First-principles data

Compound & Symmetry & System & Theory & Remark & Result \\
\hline
ordered Cd0.5Zn0.5GeAs2 & I-4 & - & PET-MAD-S 1.6+D3(BJ) (machine-learned potential) & - & mean atomic volume 23.5 Å3/atom \\
Fe2Ni3Cu & P4/mmm & (101) surface, 12.1 Å film & r2SCAN & - & surface energy γ 2.40 J/m^2 \\
In2Ga2P3As & P1 & neutral Ga-on-In antisite (site 1 of 4), 32-atom cell, from the pure elements & revTPSS & doubtful: it includes the strain energy of another functional's geometry & defect formation energy -0.43 eV \\
AgCaGe2 & Pnma & - & PBEsol & - & lowest Γ-point phonon frequency excluding acoustic modes (imaginary reported as negative) 31.62 1/cm \\
AuSb4Te7 & P-3m1 & Pb substituting for Sb (site 2 of 2), 1 in 12 & r²SCAN+rVV10 & - & ΔE_sub -0.51 eV \\
In2AgYb & Cmcm & - & r²SCAN+SOC & - & mean atomic volume 23.4 Å3/atom \\
Al4Ba7Ge9 & Fmm2 & - & r2SCAN & - & average DOS within approximately ±0.4 eV of the Fermi level 0.302 states/eV per atom \\
AgLaF4 (101) surface & P4/mmm & 9.9 Å film & r2SCAN & - & E_vac − E_CBM 2.87 eV \\